Simulation summary

[harmonic transition-state theory on optB88-vdW//rev-vdW-DF2] SiF_ads → F_ads + Si_ads on the (110) surface of molybdenum (remark: the same calculation in rev-vdW-DF2 missed its lab check on barriers): log10(k_1/s⁻¹), forward step, T = 200 °C = 2.0, log10(k_1/s⁻¹), forward step, T = 300 °C = 3.8, log10(k_1/s⁻¹), forward step, T = 400 °C = 5.2, log10 of the reverse rate coefficient in s⁻¹ per surface site at 300 °C, for unit coverages of the reacting species = 5.5
[harmonic transition-state theory on rev-vdW-DF2] CH₃C(CH₂)CH₂* → TMM* + H* on the Ru(101̄1) surface, tmm: trimethylenemethane (remark: this method missed its lab check on barriers): log10(k_1/s⁻¹), forward step, T = 200 °C = 8.9, log10(k_1/s⁻¹), forward step, T = 300 °C = 9.6, log10(k_1/s⁻¹), forward step, T = 400 °C = 10.1, log10 of the reverse rate coefficient in s⁻¹ per surface site at 300 °C, for unit coverages of the reacting species = 5.9
[harmonic transition-state theory on RPBE//rev-vdW-DF2] the reaction Rh(cod)* → Rh(cyclo[CH2CH2CHCHCH2CHCHCH])* + H* on Rh(111) precovered with 4.0 N per nm², 1.01 nm² cell, cod: 1,5-cyclooctadiene (remark: the barrier may be too low, as DFT didn't follow the whole path): log10(k_1/s⁻¹), forward step, T = 200 °C = 0.6, log10(k_1/s⁻¹), forward step, T = 300 °C = 2.8, log10(k_1/s⁻¹), forward step, T = 400 °C = 4.4, log10 of the reverse rate coefficient in s⁻¹ per surface site at 300 °C, for unit coverages of the reacting species = 8.1